DFT results

| crystal | symmetry | system | functional | remark | result |
|---|---|---|---|---|---|
| diamond (C) | - | Au_C defect, charge -1, spin 1, about C3v symmetry, nucleus: C with 3 C at 1.47 to 1.50 Å and 1 Au at 1.91 Å, 1.91 Å from the atom with the most spin, mean of 3 alike | r2SCAN on HSE06 geometries | in a test radical the isotropic part was over 25% off the all-electron value | isotropic HFCC for ¹³C 32.8 MHz; dipolar part of the ¹³C hyperfine interaction, (A∥ − A_iso)/2 20.1 MHz |
| 4H-SiC | P63mc | Mg on Si's site next to Si on C's site, 4H polytype, charge +3, spin 1/2, on the quasi-cubic site of C and the quasi-cubic site of Si, about Cs symmetry, nucleus: C with 4 Si at 1.91 to 1.93 Å and 1 Mg at 2.52 Å, 1.91 Å from the atom with the most spin, mean of 2 alike | DD-PBE0 on HSE06 geometries | - | isotropic HFCC for ¹³C 16.8 MHz; dipolar part of the ¹³C hyperfine interaction, (A∥ − A_iso)/2 3.34 MHz; atomic spin population (Voronoi partitioning) 0.033 electrons |